formula  symmetry  functional  result
Y2Fe3Al  P6_3/mmc, No. 194  r²SCAN  N_4d(EF) of Y in states/(eV·Y atom) 0.54; N_3d(EF) of Fe in states/(eV·Fe atom) 0.61; N_3p(EF) of Al in states/(eV·Al atom) 0.41
MgPd9Sb2  P4/mmm, No. 123  r²SCAN  N_4d(EF) of Pd in states/(eV·Pd atom) 0.21; N_5s(EF) of Sb in states/(eV·Sb atom) 0.028; N_5p(EF) of Sb in states/(eV·Sb atom) 0.18
Ti3TaNi2  P4/mmm, No. 123  r²SCAN  N_3d(EF) of Ti in states/(eV·Ti atom) 1.28; N_5d(EF) of Ta in states/(eV·Ta atom) 0.49; N_3d(EF) of Ni in states/(eV·Ni atom) 0.63
Ba7RhAu4  Cm  r²SCAN  N_5d(EF) of Ba in states/(eV·Ba atom) 0.73; N_4d(EF) of Rh in states/(eV·Rh atom) 0.11; N_5d(EF) of Au in states/(eV·Au atom) 0.021
Ti5NbIn4  P4/mmm, No. 123  r²SCAN  N_3d(EF) of Ti in states/(eV·Ti atom) 0.82; N_4d(EF) of Nb in states/(eV·Nb atom) 0.85; N_5s(EF) of In in states/(eV·In atom) 0.009; N_5p(EF) of In in states/(eV·In atom) 0.17
Ba2GeBiAs  P2_1/m, No. 11  r2SCAN+rVV10  N_5d(EF) of Ba in states/(eV·Ba atom) 0.068; N_4s(EF) of Ge in states/(eV·Ge atom) 0.039; N_4p(EF) of Ge in states/(eV·Ge atom) 0.12; N_6s(EF) of Bi in states/(eV·Bi atom) 0.011; N_6p(EF) of Bi in states/(eV·Bi atom) 0.20; N_4s(EF) of As in states/(eV·As atom) 0.001
Ni2SiP  Pmmn, No. 59  r²SCAN  N_3d(EF) of Ni in states/(eV·Ni atom) 0.64; N_3p(EF) of Si in states/(eV·Si atom) 0.34; N_3p(EF) of P in states/(eV·P atom) 0.41
Cu9S5  R-3m, No. 166  r²SCAN  N_3d(EF) of Cu in states/(eV·Cu atom) 0.26; N_3p(EF) of S in states/(eV·S atom) 0.42
YPu3Te4  Cmmm, No. 65  r2SCAN+rVV10  N_4d(EF) of Y in states/(eV·Y atom) 0.69; N_6d(EF) of Pu in states/(eV·Pu atom) 0.43; N_5f(EF) of Pu in states/(eV·Pu atom) 1.40; N_5s(EF) of Te in states/(eV·Te atom) 0.003; N_5p(EF) of Te in states/(eV·Te atom) 0.081
Ta3AlB8  P6/mmm, No. 191  r²SCAN  N_5d(EF) of Ta in states/(eV·Ta atom) 0.63; N_3p(EF) of Al in states/(eV·Al atom) 0.033; N_2p(EF) of B in states/(eV·B atom) 0.092
La4PdGa  C2/c, No. 15  r²SCAN  N_5d(EF) of La in states/(eV·La atom) 0.90; N_4f(EF) of La in states/(eV·La atom) 0.10; N_4d(EF) of Pd in states/(eV·Pd atom) 0.15; N_4s(EF) of Ga in states/(eV·Ga atom) 0.029; N_4p(EF) of Ga in states/(eV·Ga atom) 0.45
klockmannite CuSe  -  r²SCAN  N_3d(EF) of Cu in states/(eV·Cu atom) 0.23; N_4p(EF) of Se in states/(eV·Se atom) 0.31
Y13Co2  P-1, No. 2  r²SCAN  N_4d(EF) of Y in states/(eV·Y atom) 0.94; N_3d(EF) of Co in states/(eV·Co atom) 0.42
MgZnGe  Pnma  r²SCAN  N_3d(EF) of Zn in states/(eV·Zn atom) 0.010; N_4s(EF) of Ge in states/(eV·Ge atom) 0.018; N_4p(EF) of Ge in states/(eV·Ge atom) 0.28
Sc8IrZn2  C2/m  r²SCAN  N_3d(EF) of Sc in states/(eV·Sc atom) 0.67; N_5d(EF) of Ir in states/(eV·Ir atom) 0.16; N_3d(EF) of Zn in states/(eV·Zn atom) 0.018
PaCo3P  I4mm  r²SCAN  N_6d(EF) of Pa in states/(eV·Pa atom) 0.32; N_5f(EF) of Pa in states/(eV·Pa atom) 0.60; N_3d(EF) of Co in states/(eV·Co atom) 0.46; N_3p(EF) of P in states/(eV·P atom) 0.11